{"formula": "LaIrGe2", "sg": "Immm", "xc": "DFT-r2SCAN", "mean ε2 over 800–2500 nm (interband only, no Drude term)": 25}
{"formula": "TaNbCrMn", "sg": "P4mm, No. 99", "xc": "DFT-r2SCAN", "mean ε2 over 800–2500 nm (interband only, no Drude term)": 24}
{"formula": "Hf4ZnN2", "sg": "Cmcm, No. 63", "xc": "DFT-r2SCAN", "mean ε2 over 800–2500 nm (interband only, no Drude term)": 24}
{"formula": "ScRh2Si", "sg": "I4/mmm, No. 139", "xc": "DFT-r2SCAN", "mean ε2 over 800–2500 nm (interband only, no Drude term)": 12}
{"formula": "Tl3Ag2PaSe6", "sg": "C2/m", "xc": "r2SCAN+rVV10", "mean ε2 over 800–2500 nm (interband only, no Drude term)": 10}
{"formula": "Cu5Ag2", "sg": "C2/m, No. 12", "xc": "DFT-r2SCAN", "mean ε2 over 800–2500 nm (interband only, no Drude term)": 11}
{"formula": "Y4InTe2Se", "sg": "P2/m", "xc": "r2SCAN+rVV10", "mean ε2 over 800–2500 nm (interband only, no Drude term)": 16}
{"formula": "MoPdPt4", "sg": "C2/m, No. 12", "xc": "DFT-r2SCAN", "mean ε2 over 800–2500 nm (interband only, no Drude term)": 71}
{"formula": "ScAg3Au", "sg": "Cm", "xc": "DFT-r2SCAN", "mean ε2 over 800–2500 nm (interband only, no Drude term)": 24}
{"formula": "NbPt7", "sg": "C2/m", "xc": "DFT-r2SCAN", "mean ε2 over 800–2500 nm (interband only, no Drude term)": 77}
{"formula": "Rh6In5Ga", "sg": "Cmmm", "xc": "DFT-r2SCAN", "mean ε2 over 800–2500 nm (interband only, no Drude term)": 20}
{"formula": "La3N2", "sg": "P-3m1, No. 164", "xc": "r2SCAN+rVV10", "mean ε2 over 800–2500 nm (interband only, no Drude term)": 18}
{"formula": "Sc2FePdC", "sg": "P4/mmm", "xc": "DFT-r2SCAN", "mean ε2 over 800–2500 nm (interband only, no Drude term)": 26}
{"formula": "Ti4NbIn3", "sg": "I4/mmm, No. 139", "xc": "DFT-r2SCAN", "mean ε2 over 800–2500 nm (interband only, no Drude term)": 37}
{"formula": "MgZr5Al3", "sg": "P63/mcm, No. 193", "xc": "DFT-r2SCAN", "mean ε2 over 800–2500 nm (interband only, no Drude term)": 27}
{"formula": "Ti4AuSnN2", "sg": "P-6m2, No. 187", "xc": "DFT-r2SCAN", "mean ε2 over 800–2500 nm (interband only, no Drude term)": 47}